grain-boundary diffusion of S along the Σ11 (113)[11̄0] symmetric tilt boundary of fcc Ag
functional: r2SCAN
remark: this method missed its lab check
activation energy including any defect formation (along [1-10]): 1.00 eV
activation energy including any defect formation (along [33-2]): 1.20 eV
activation energy in the easiest direction minus the bulk's: -0.15 eV
activation energy in the easiest direction minus the bulk's, plus the segregation energy: -0.24 eV

InGaZnO₄ (amorphous, low density, 4.75 g/cm³), O atom (neighbours Ga at 1.81 Å (which has 3 O), Ga at 1.91 Å (4 O), In at 2.22 Å (5 O); 3.14 Å from the defect) at an O vacancy (charge +2; the missing O was bonded to 1 In and 1 Ga; nearest metals In at 2.4 Å, Ga at 2.5 Å, In at 3.0 Å, Ga at 3.3 Å and Zn at 3.3 Å), 1 eV broadening, energy scale calibrated to ZnO's measured peak
functional: r2SCAN with a full core hole
remark: such values missed their lab check; a learned potential made the glass; includes a lasting rearrangement of the glass
onset of the O K-edge absorption (where the cross-section reaches 0.25 Mb): 531.82 eV
centroid of the O K-edge absorption (over 528 to 548 eV): 538.49 eV
peak energy of the O K-edge absorption (1st of 2 peaks): 534.2 eV
peak energy of the O K-edge absorption (2nd of 2 peaks): 538.7 eV

non-crystalline Ga-Zn oxide of metal composition Ga:Zn = 5:1, O atom (bonded to 3 Ga; 3.68 Å from the defect) at an O vacancy with one H 2.9 Å away (charge -1; as H on metal; the missing O was bonded to 3 Ga; the metals nearest to the vacant site are Ga at 1.6 Å, Ga at 1.6 Å, Ga at 2.1 Å, Ga at 3.4 Å and Ga at 3.4 Å)
functional: LAK on r2SCAN geometries
remark: such values missed their lab check; a learned potential made the glass; metals trap two of the electrons
quadrupole coupling C_Q of ¹⁷O: 5.43 MHz

amorphous phase of WO₃, reaction W-O + H2O → W-OH + H-O of one molecule with one W-O bond, at one 1.84 Å bond picked for a low product, with the attacked W bonded to 4 O, and the leaving O to 2 W at an angle of 122° to the bond
functional: r2SCAN+rVV10
remark: barely checked against measurements; a learned potential made the glass; other bonds change too; its cells are open ones, with large voids; probably about 0.2 eV too low, to judge by coupled cluster on molecules; the search is unsure in glasses with a metal
transition-state energy (relative to the free gas and the empty glass): -0.05 eV
activation barrier (from the molecule's lowest state beside the bond): 0.54 eV

perovskite NaTaO3, (111) film at -2% biaxial strain, space group P21/c
functional: r2SCAN+rVV10
remark: not checked against measurements
strain energy relative to the stress-free cell: 34.5 meV per formula unit
mean in-plane stress (positive if tensile): -5.3 GPa

W-O bond breaking by OH⁻(aq) in WO₃ modeled as a WO₂(OH)-OWO₂OH cluster, 3 further explicit waters, etchant at 1 mol/L, hydrolysis
functional: LC-ωPBE-D3(BJ)/SMD//B3LYP-D4
remark: this method missed its lab check; includes the metal's uptake of water; the metal may hold too few waters; forms with a further bridge, which can be much lower, were left out
Gibbs energy of the product complex relative to the separated reactants (25 °C): -91.9 kJ/mol

quartz-type GeO₂, Cu atom occupying a Ge lattice site (CuGe)
functional: HSE06
remark: this charge state isn't settled
distance from the Cu atom to its nearest neighbour, O (charge +4): 1.89 Å
displacement of the Cu atom from the lattice site (charge +4): 2.39 Å

the reaction Ru(dmbd)(CO)3* → Ru(dmbd)(CO)2* + CO* on Ru(10-15) precovered with 11.8 H per nm², 1.69 nm² cell, dmbd: 2,3-dimethylbutadiene
functional: harmonic transition-state theory on r2SCAN+rVV10//rev-vdW-DF2
remark: the same calculation in rev-vdW-DF2 missed its lab check on clean surfaces' barriers; may be too fast, as any rise to the separated fragments isn't counted
log10 of the reaction probability per collision from the gas (300 °C, if the layer doesn't block it): 0.0

wurtzite InN (space group P6₃mc), Sc atom occupying an In lattice site (ScIn)
functional: r2SCAN
distance from the Sc atom to its nearest neighbour, N (charge 0): 2.11 Å
displacement of the Sc atom from the lattice site (charge 0): 0.02 Å

Mn_2/β-Si₃N₄(0001) (bare surface), lowest form found, unreacted with the surface
functional: rev-vdW-DF2
remark: the same calculation in r2SCAN+rVV10 missed its lab check; the flat form may be barely stable, or a saddle; the surface is metastable, as it has a lower form
binding energy per atom against isolated adatoms (positive if bound): -0.55 eV
energy to detach one atom as an isolated adatom: -1.10 eV
binding energy per atom against free atoms (positive if bound): 3.71 eV

OH-terminated α-cristobalite SiO₂(101) with 4.9 single Si-OH groups per nm², loss peak (mostly the O-H stretch of weakly hydrogen-bonded OH bonded to Si) in the infrared difference spectrum (after less before, reacting groups only, field normal to the surface, 20 cm-1 line width) of the step O-H* + SiH2I2 → O-SiH2I* + HI, 1.6 nm² cell
functional: r2SCAN+rVV10
remark: not checked against measurements; the product may have lower forms
infrared intensity lost (per cell, as that of one line of the same height): 8.9 km/mol

amorphous phase of As₂Se₃, reaction As-As + HCl → As-Cl + H-As of one molecule with one As-As bond, at one 2.52 Å bond picked as typical, with the attacked As bonded to 2 Se and 1 As, and the leaving As to 2 Se and 1 As at angles of 93° and 106° to the bond, with the molecule beside it, before it reacts
functional: r2SCAN+rVV10
remark: a learned potential made the glass
distance from the attacked As to the leaving As: 2.52 Å
distance from the attacked As to the molecule's Cl: 6.05 Å
distance from the molecule's Cl to the transferred H: 1.33 Å
distance from the leaving As to the transferred H: 5.47 Å

indium at the Σ19 (116)[11̄0] symmetric tilt boundary of body-centered cubic Mo, one solute atom per 0.61 nm²
functional: r2SCAN
remark: not checked against measurements
free-surface segregation energy from a substitutional site in bulk Mo (negative if bound) (solute at its most stable site on either fracture surface): -2.87 eV

polar orthorhombic HfO₂ (space group 29) with cation-site Gd at 6.25% and compensating O vacancies on 1.56% of the O sublattice, clamped to the polar phase's (001) plane at 0% biaxial strain, in its own lowest orientation, one quasi-random Hf30Gd2O63 cell
functional: PBEsol
remark: not checked against measurements
shortest edge of the pseudocubic cell: 5.036 Å
middle edge of the pseudocubic cell: 5.075 Å
longest edge of the pseudocubic cell: 5.247 Å

Cu diffusion along the coincidence interface of Ru(0001) with bcc Ta(110), matched at 6:5 surface cells, rotated by 19.5°, Ta strained by 0.2% and -1.8%
functional: RPBE
remark: the same calculation in r2SCAN missed its lab check; an idealized interface; metastable, as the host can rebuild around the defect
activation energy including any defect formation (along [2-1-10]): 3.32 eV
activation energy including any defect formation (along [01-10]): 3.32 eV

amorphous phase of GeSe, reaction Ge-Ge + H2S → Ge-SH + H-Ge of one molecule with one Ge-Ge bond, at one 2.6 Å bond picked as typical, with the attacked Ge bonded to 3 Se and 1 Ge, and the leaving Ge to 2 Se and 1 Ge at angles of 94° and 103° to the bond, at the transition state
functional: r2SCAN+rVV10
remark: a learned potential made the glass; the attacked bond doesn't fully break
Bader charge of the attacked Ge: 0.78 e
Bader charge of the leaving Ge: 0.62 e
Bader charge of the molecule's S: -0.28 e
Bader charge of the transferred H: -0.07 e